Calculated properties

Q: What does optB88-vdW//rev-vdW-DF2 give for the reaction Ni(dmap)* + H* → Ni* + Hdmap* on Ni/Si-terminated NiSi(111) (Hdmap: 1-dimethylamino-2-propanol, dmap: 1-dimethylamino-2-propoxide) (remark: the same calculation in rev-vdW-DF2 missed its lab check; the saddle is only one stage's, and another may be higher; a much lower path may exist; DFT didn't follow the whole path)?
A: The activation barrier from the separately adsorbed reactants is 2.50 eV.

Q: What does a mean-field microkinetic model on r²SCAN+rVV10//rev-vdW-DF2 (worse than guessing on published processes) give for the PtF6–purge–SiH3Cl–purge sequence for thermal ALD of PtSi on the Si-terminated PtSi(011) substrate (lattice constants b < a < c) (doses: 10 Pa for 2 s then 100 Pa for 10 s, with 5 s purges) (remark: this model missed its lab check; some by-products' volatility is assumed; saturation is unsure, as dense layers rebuild the surface; self-limited growth, off the film's composition; not yet steady)?
A: The net Pt growth per cycle (400 °C) is 0.63 atoms/nm² and the net Si growth per cycle (400 °C) is 0.015 atoms/nm².